Q: What does BEEF-vdW give for a neutral Sc-on-Nb antisite in ScNbSi in I4/mmm (30-atom cell, from the pure elements) (remark: doubtful: it includes the strain energy of another functional's geometry)?
A: The energy of formation is 0.2 eV.

Q: What does PBEsol give for a neutral vacancy on the Ge sublattice (VGe) (site 4 of 4) in Ge₃C₂ in #119 (supercell size: 50 atoms, chemical potential limit: Ge-rich)?
A: The energy of formation is -4.9 eV.

Q: What does PET-MAD-S 1.6 (machine-learned potential) give for a neutral Zn-on-Ge antisite defect (ZnGe) (5-fold site) in Sr₂ZnGa₄Ge₃ in #115 (30-atom supercell, referenced to the pure elements)?
A: The energy of formation is -0.4 eV.

Q: What does PET-OMat-S (machine-learned potential) give for a neutral Nb-on-Ir antisite defect (NbIr) (next to 11 Ir and 1 Nb) in NbIr₈ in #139 (supercell size: 27 atoms, chemical potential limit: Nb-rich)?
A: The energy of formation is -1.4 eV.